Formula; System; Method; Remark; Result
bare SnO2(110) in the rutile structure; ordered monolayer of the phosphonic acid C11H25O3P (R-PO(OH)2 → RPO3H* + H*, R = undecyl, H* on a surface anion), 4.66 molecules per square nanometre, with 2 in the computational cell; rev-vdW-DF2; "this kind of calculation missed its lab check; sensitive to the slab's thickness; such changes were mostly too negative; not every molecule is bonded to the surface; a proton has passed between the heads, so the equation gives their average form"; WF shift vs. uncoated substrate (flat-band vacuum-level step) -1.46 eV
clean Al(111); ordered monolayer of the alcohol C4H10O (R-OH → RO* + ½ H2, R = butyl), 4.15 molecules per square nanometre, with 2 in the computational cell; rev-vdW-DF2; "this kind of calculation missed its lab check; such changes were mostly too negative; a thicker slab binds a little more weakly"; work function difference (coated minus uncoated) -1.82 eV
bare tetragonal SrTiO3(001), SrO-ended; ordered monolayer of the carboxylic acid C5H10O2 (R-COOH → RCOO* + H*, R = butyl, H* on a surface anion), 3.3 molecules per square nanometre, with 1 in the computational cell; BEEF-vdW on rev-vdW-DF2 geometries; "this kind of calculation missed its lab check; such changes were mostly too negative"; WF shift vs. uncoated substrate (flat-band vacuum-level step) 1.61 eV
clean Ni(111); ordered monolayer of the phosphonic acid C12H24F3O3P (R-PO(OH)2 → RPO3H* + ½ H2, R = 12,12,12-trifluorododecyl), 4.81 molecules per square nanometre, with 1 in the computational cell; rev-vdW-DF2; "this kind of calculation missed its lab check; such changes were mostly too negative"; work function difference (coated minus uncoated) 0.69 eV